Calculated properties

1. wz-ZnO:Li,B with 16.7% Li and 16.7% B as percentages of all cation sites, fully relaxed, single Zn32Li8B8O48 SQS, single domain: r2SCAN+rVV10 (remark: this method missed its lab check) 33 component of the piezoelectric strain tensor d 16.0 pm/V, 31 component of the piezoelectric strain tensor d -6.9 pm/V, 15 component of the piezoelectric strain tensor d -10.2 pm/V, d33,f piezo coefficient of a clamped thin film (c-axis direction) 8.92 pm/V
2. InGaZnO4 (P2/m), Hg on Ga's site, with its cations ordered, net spin 0 μB at charge +1 and 1 μB at charge 0: HISS (remark: a lower electronic state was found; such values missed their lab check) ΔE_rel at q = +1, initial geometry q = 0 0.85 eV, dimensionless Huang–Rhys coupling constant S for the defect relaxing in charge state +1 from its charge 0 geometry 17, effective vibrational energy ħΩ of the charge +1 state along the +1/0 configuration coordinate 43 meV, ΔE_rel at q = 0, initial geometry q = +1 0.97 eV, dimensionless Huang–Rhys coupling constant S for the defect relaxing in charge state 0 from its charge +1 geometry 21, effective vibrational energy ħΩ of the charge 0 state along the +1/0 configuration coordinate 41 meV
3. zirconium oxide (P42/nmc), As substitutional on O: DFT-r2SCAN Bader charge of the As atom in charge state +7 2.85 e, Bader charge of the As atom in charge state +5 1.70 e, Bader charge of the As atom in charge state +1 -0.31 e, Bader charge of the As atom in charge state -1 -1.27 e
4. gas-phase dissociative electron attachment e⁻ + MoO(OEt) → Mo(OEt)⁻ + O: PBE0-D3(BJ)//ωB97X-D3(BJ) (remark: not checked against measurements) minimum energy thermochemically required for the reaction at 0 K 6.00 eV